DFT results

Calculations on an S atom (in C7H12HfNS; bonded to H and Hf; accepting an H bond from O, donating an H bond to O) of the adsorbed product of the step O-Hf(C5H5)(NMe2)2* + H2S → O-Hf(C5H5)(NMe2)(SH)* + HNMe2 (earlier: HfCp(NMe2)3 binds at O-H and loses NMe2 as HNMe2) on α-cristobalite SiO2(101) with 4.9 single silanols per nm² (coverage 0.61 per nm²) with HSE06 ΔSCF on r²SCAN+rVV10 geometries (remark: not checked against measurements; the product may have lower forms) yield a ΔBE(S 2p3/2) vs. gas-phase H2S (reference S bonded to 2 H) of -2.30 eV.